Relaxed structures from a DFT study of a free-standing 1.91 nm thick (111) film of TaN (Fm-3m); 15 atomic layers, both faces Ta-terminated

They can include metastable forms, forms that only their symmetry keeps from distorting, and reference structures, such as a clean host or a free molecule. Many lattices were held, and may come from another functional.

A film (7 N and 8 Ta atoms), relaxed in PBEsol:
15
Lattice="3.111 0 0 1.5555 2.6942 0 0 0 32.8" pbc="T T F"
Ta 1.556 0.898 7.675
N 3.111 1.796 8.812
Ta 0 0 10.042
N 1.556 0.898 11.326
Ta 3.111 1.796 12.632
N 0 0 13.901
Ta 1.556 0.898 15.152
N 3.111 1.796 16.4
Ta 0 0 17.648
N 1.556 0.898 18.899
Ta 3.111 1.796 20.168
N 0 0 21.474
Ta 1.556 0.898 22.758
N 3.111 1.796 23.988
Ta 0 0 25.125

A film (7 N and 8 Ta atoms), relaxed in r2SCAN:
15
Lattice="3.111 0 0 1.5555 2.6942 0 0 0 32.8" pbc="T T F"
Ta 1.556 0.898 7.58
N 3.111 1.796 8.748
Ta 0 0 9.978
N 1.556 0.898 11.268
Ta 3.111 1.796 12.595
N 0 0 13.884
Ta 1.556 0.898 15.157
N 3.111 1.796 16.4
Ta 0 0 17.643
N 1.556 0.898 18.916
Ta 3.111 1.796 20.205
N 0 0 21.532
Ta 1.556 0.898 22.822
N 3.111 1.796 24.052
Ta 0 0 25.22
